DFT results

According to rev-vdW-DF2, atomic carbon adsorbed on Si-terminated NiSi2(111) has a d_min(C–Si), adsorbate C to surface Si of 1.96 Å and a d_min(C–Ni), adsorbate C to surface Ni of 2.03 Å. At the rev-vdW-DF2 level, Ni(CH2CHCH2)Cp adsorbed on Ni/Si-terminated NiSi(111) precovered with 13.0 Si per nm² (1.16 nm² surface supercell) shows a d_min(C–Si), adsorbate C to surface Si of 1.96 Å, a maximum Ni–C bond distance in the adsorbate of 2.03 Å and a longest C–C bond in the adsorbed species of 1.59 Å. According to rev-vdW-DF2, pyrrole adsorbed on bare CoSi2(111), ending in a Si-Co-Si trilayer (coverage 0.91 per nm², intact) has a d_min(C_ads-Si_surf) of 2.20 Å. According to rev-vdW-DF2, CpH adsorbed on Si-terminated tetragonal MoSi2(112) has a d_min(C–Si), adsorbate C to surface Si of 1.99 Å and a longest C–C bond in the adsorbed species of 1.56 Å. According to rev-vdW-DF2, CH3CH2CH2CH* on Si-terminated C54-TiSi2(111) has a d_min(C–Si), adsorbate C to surface Si of 1.90 Å, a d_min(C–Ti), adsorbate C to surface Ti of 2.46 Å, a d_min(H–Ti), adsorbate H to surface Ti of 2.09 Å and a longest C–C bond in the adsorbed species of 1.55 Å. At the rev-vdW-DF2 level, CH3C(O)CHC(CH2)O adsorbed on (100)-oriented CoSi with Co/Si termination after predeposition of 15.4 Si atoms/nm² (1.17 nm² surface supercell) (remark: the surface itself rearranges; an adsorbed state may be short-lived) shows a d_min(C–Si), adsorbate C to surface Si of 1.93 Å, a d_min(O–Si), adsorbate O to surface Si of 1.70 Å, a longest C–C bond in the adsorbed species of 1.52 Å and a maximum C–O bond distance in the adsorbate of 1.42 Å. At the rev-vdW-DF2 level, Si-terminated PtSi(011) slab (axes b < a < c) carrying adsorbed CH2CHCCH shows a d_min(C–Si), adsorbate C to surface Si of 1.88 Å, a maximum C–H bond distance in the adsorbate of 1.10 Å and a longest C–C bond in the adsorbed species of 1.50 Å. At the rev-vdW-DF2 level, surface-bound CHNH2 on silicon-terminated TaSi2(10-12) (remark: the surface itself rearranges) shows a d_min(C–Si), adsorbate C to surface Si of 1.90 Å, a d_min(C–Ta), adsorbate C to surface Ta of 2.46 Å, a d_min(N–Ta), adsorbate N to surface Ta of 2.21 Å, an adsorbate C–H bond length of 1.10 Å, an adsorbate C–N bond length of 1.46 Å and a maximum N–H bond distance in the adsorbate of 1.03 Å. According to rev-vdW-DF2, HCHO on Si-terminated HfSi(210) (b < c < a setting) has a d_min(C–Si), adsorbate C to surface Si of 2.09 Å, a d_min(C–Hf), adsorbate C to surface Hf of 2.59 Å, a d_min(H–Hf), adsorbate H to surface Hf of 2.21 Å, a d_min(O–Hf), adsorbate O to surface Hf of 2.00 Å, a maximum C–H bond distance in the adsorbate of 1.15 Å and an adsorbate C–O bond length of 1.40 Å. According to rev-vdW-DF2, adsorbed CHCHCHC on the Ru/Si-terminated (110) surface of CsCl-type RuSi has a d_min(C–Si), adsorbate C to surface Si of 1.82 Å, a d_min(C–Ru), adsorbate C to surface Ru of 2.09 Å, a longest C–C bond in the adsorbed species of 1.45 Å and an adsorbate C–H bond length of 1.10 Å. At the rev-vdW-DF2 level, CH2CH adsorbed on Si-terminated ZrSi2(021) (axes c < a < b) shows a d_min(C–Si), adsorbate C to surface Si of 1.87 Å, a d_min(C–Zr), adsorbate C to surface Zr of 2.54 Å, a maximum C–H bond distance in the adsorbate of 1.10 Å and a C–C bond length in the adsorbate of 1.37 Å. At the rev-vdW-DF2 level, cyclo[C(CH)CCHCHCH] on Si-terminated IrSi(011) (axes b < a < c) shows a d_min(C–Si), adsorbate C to surface Si of 1.85 Å, a d_min(C–Ir), adsorbate C to surface Ir of 2.21 Å and a longest C–C bond in the adsorbed species of 1.48 Å. At the rev-vdW-DF2 level, surface-bound HCO on silicon-terminated NbSi2(10-12) shows a d_min(C–Si), adsorbate C to surface Si of 1.91 Å, a d_min(C–Nb), adsorbate C to surface Nb of 2.34 Å, a d_min(O–Si), adsorbate O to surface Si of 1.77 Å, a d_min(O–Nb), adsorbate O to surface Nb of 2.27 Å, an adsorbate C–H bond length of 1.10 Å and an adsorbate C–O bond length of 1.50 Å.